{"compound": "adsorbate-free Cu(100)", "system": "surface Cu atom (bonded to 8 Cu, and to Si of the adsorbate; level with the adsorbate-free surface's top heavy atom; one of 2 alike) beside reacted Si2H6 (split into 2 × SiH3 (on Cu)), surface concentration Γ = 0.99 nm⁻²", "method": "r2SCAN on r2SCAN+rVV10 geometries", "remark": "other products may be lower", "Bader charge on Cu in the ground state [e]": -0.03, "q_Bader(Cu) with the core hole (hole charge included) [e]": 0.45}
{"compound": "Cu₂O (red copper oxide)", "space_group": "Pn3̄m, no. 224", "system": "N-Zn pair (N(O)–Zn(Cu)), in the q = 0 charge state", "method": "r²SCAN", "⟨q_Bader⟩ over 3 Cu atoms at 2.3 Å from the defect centre [e]": 0.50, "atoms-in-molecules (AIM) charge of one oxygen atom 2.8 Å from the defect's center [e]": -1.14, "⟨q_Bader⟩ over 6 Cu atoms at 3.2 Å from the defect centre [e]": 0.54, "⟨q_Bader⟩ over 5 Cu atoms at 3.8 Å from the defect centre [e]": 0.55, "⟨q_Bader⟩ over 2 O atoms at 4.1 Å from the defect centre [e]": -1.11, "⟨q_Bader⟩ over 3 Cu atoms at 4.3 Å from the defect centre [e]": 0.55}